Fe₂P₂Th (space group P4/nmm) was studied in r2SCAN (remark: the magnetic order is undecided), where its magnetic moment equals 0.51 μB per atom.